Simulation summary

With DFT-PBEsol, we obtain for WRhPtNi (I-4m2) an intrinsic resistivity at 300 K of 12 μΩ·cm.
With HSE12, we obtain for Mg₂In (P-62m) a theoretical electronic band gap of 0.0 eV. In experiments on Mg2In (P-62m), the band gap is 0 eV (a metal, no gap).
Calculations on Hf₄Au₄InGa₃ (P-43m) (at 1 GPa) with PET-OMAD-S (machine-learned potential) yield a cell volume per atom of 20 Å3/atom.
With DFT-r2SCAN, we obtain for Mg₂Zn₂S₃Se (P3m1) (on the lattice of Cd2Zn2S3Se) an average nearest-neighbor distance ⟨dNN⟩ of 2.435 angstrom and an average distance from the Mg site to its 4 nearest neighbors of 2.522 angstrom.
With HSE12s, we obtain for Y₅C (C2/m) a theoretical electronic band gap of 0.0 eV.
With DFT-r2SCAN, we obtain for Mg₂CdO₃ (Pmmm) a lowest optical phonon frequency at Γ (imaginary shown as negative) of 112.8 cm⁻¹, a mean phonon thermal conductivity κph at a temperature of 300 K of 4.988 W m-1 K-1 and a κl,avg (300 K, no isotope scattering) of 5.033 W m-1 K-1.
Calculations on CoIn (Pm-3m) with DFT-HSE06 (remark: doubtful) yield a cell volume per atom of 17 Å3/atom.
Calculations on GaAl₂N₃ (I4/mmm) (-2.4% biaxial strain in the (001) plane) with DFT-r2SCAN yield an elastic strain energy of 16.10 meV atom⁻¹ and an average in-plane stress (tensile positive) of -12.96 GPa.
Calculations on SrZrO3 (C2/m) with DFT-HSE06 yield a theoretical direct gap Eg,dir of 5.353 eV.
Calculations on WMo5N3 (P3m1) with DFT-r2SCAN yield a cell parameter a of 2.879 angstrom, a unit-cell edge length c of 15.01 angstrom, a mass density of 10.88 g/cm³ and an average nearest-neighbor distance ⟨dNN⟩ of 2.147 angstrom.
Calculations on Rb₄SeTe (R-3m) with DD-RSH-CAM yield a theoretical direct gap Eg,dir of 3.841 eV.
With DFT-r2SCAN, we obtain for BeZn₄Se₂Te₃ (Cm) (at 3 GPa) a d_max from Te to its first coordination shell of 2.608 angstrom and a ΔV/V of -4.650 %.
With OFR2, we obtain for RuAgO₄ (I-4) a magnetic moment per atom of 0.1 Bohr magnetons per atom.
Calculations on KCuSe (Cmcm) with DFT-PBEsol yield a theoretical electronic band gap of 1.6 eV.
With DFT-r2SCAN, we obtain for BaCu₂Ni (R3m) (on the lattice of BaIr2Ni) an intrinsic resistivity at 300 K of 12 μΩ·cm.
Calculations on CoAl₄ (R-3m) with EAM (force field) yield a C44 of 32.42 GPa, a Poisson's ratio (Hill) of 0.307, a longitudinal wave speed cL in a polycrystal of 5.928 km s⁻¹, an isotropic aggregate VS of 3.131 km s⁻¹ and a Debye temperature from elastic constants of 418.1 K.